formula  space group  functional  total magnetic moment per atom [μB per atom]
N2 Y1 Zr1  R-3m, no. 166  DFT (LDA)  0.00